{"formula": "Ir2Si", "sg": "Pnma", "case": "Ga on the Si site, 1-in-8 replacement", "xc": "MS1", "near-Fermi-level density of states (DOS, window half-width ≈ 0.4 eV) [states/eV per atom]": 0.458}
{"formula": "TiS2", "sg": "P-3m1", "xc": "HSE06+D3(BJ)", "near-Fermi-level density of states (DOS, window half-width ≈ 0.4 eV) [states/eV per atom]": 0.031}
{"formula": "ordered Al0.5Ga0.5SI", "sg": "Pc", "xc": "rev-vdW-DF2", "remark": "doubtful: it includes the strain energy of another functional's geometry", "excess enthalpy over a mechanical mixture of Pmn21 GaSI and Pmn21 AlSI [meV atom⁻¹]": 1.196}
{"formula": "CoPtCu", "sg": "I4mm", "case": "(100) surface, 5.3 Å film", "xc": "HSE06", "work function Φ [eV]": 4.7}
{"formula": "A15 Nb3Ir", "case": "Sb on the Ir site, x_Sb = 12.5%", "xc": "PBEsol+DMFT", "max. long-lived d moment (PM state) [μB]": 0.093, "maximum equal-time d-shell moment [μB]": 1.734}
{"formula": "Y3Ru2Ni", "sg": "P4/mmm", "case": "(110) surface, 9.5 Å film", "xc": "vdW-DF2", "calculated energy gap [eV]": 0.0}
{"formula": "LaCoC2", "sg": "Amm2", "case": "Ru on the Co site, 1-in-8 replacement", "xc": "r2SCAN", "a-axis lattice constant [Å]": 3.962, "b [Å]": 4.554, "length of lattice vector c [Å]": 6.131, "average of the 4 shortest interatomic distances from the doping site [Å]": 2.085, "volumetric strain based on volume per atom [%]": 1.573}
{"formula": "Ag5Sn", "sg": "R32", "xc": "HSE06", "compression modulus [GPa]": 84}
{"formula": "ordered SnGe0.5Si1.5N4", "sg": "Cc", "xc": "MACE-MPA-0 (machine-learned potential)", "ΔH_f [eV atom⁻¹]": -0.5}
{"formula": "Ba2La2Co4O11", "sg": "Pmmm", "case": "neutral missing O atom (site 4 of 6), relative to the pure elements, supercell of 38 atoms", "xc": "PBEsol", "E_f [eV]": 2.6}
{"formula": "CaHfO3(11-20)", "sg": "R-3", "case": "5.5 Å slab", "xc": "HSE06", "calculated energy gap [eV]": 5.1}
{"formula": "LaRhIn", "sg": "P31m", "case": "neutral La-on-In antisite, periodic cell with 27 atoms", "xc": "r2SCAN", "near-Fermi-level density of states (DOS, window half-width ≈ 0.4 eV) [states/eV per atom]": 0.690}